We ran r²SCAN on CuYCaSi3 (#69) and found that its reflectance at 450 nm is 41 %, its reflectance at 550 nm is 46 %, its reflectance at 633 nm is 47 % and its reflectance at 650 nm is 48 %. We ran r²SCAN on HfSc4N4 (#87) and found that its reflectance at 450 nm is 21 %, its reflectance at 550 nm is 31 %, its reflectance at 633 nm is 48 % and its reflectance at 650 nm is 50 %. We ran r²SCAN on MgZrRh2 (Fm-3m) and found that its reflectance at 450 nm is 44 %, its reflectance at 550 nm is 46 %, its reflectance at 633 nm is 37 % and its reflectance at 650 nm is 44 %. We ran r²SCAN on Pd4Y3As4 (#71) and found that its reflectance at 450 nm is 41 %, its reflectance at 550 nm is 47 %, its reflectance at 633 nm is 41 % and its reflectance at 650 nm is 41 %. When La4NiIr3 (Pmm2) is calculated with r²SCAN, the reflectance at 450 nm is 57 %, the reflectance at 550 nm is 59 %, the reflectance at 633 nm is 58 % and the reflectance at 650 nm is 58 %. We ran r²SCAN on GaRh3Mg2 (#65) and found that its reflectance at 450 nm is 50 %, its reflectance at 550 nm is 52 %, its reflectance at 633 nm is 53 % and its reflectance at 650 nm is 53 %. When CuLaSi2 (#63) is calculated with r²SCAN, the reflectance at 450 nm is 53 %, the reflectance at 550 nm is 51 %, the reflectance at 633 nm is 53 % and the reflectance at 650 nm is 54 %. We ran r²SCAN on AuMg3Ba4 (#123) and found that its reflectance at 450 nm is 49 %, its reflectance at 550 nm is 50 %, its reflectance at 633 nm is 46 % and its reflectance at 650 nm is 45 %.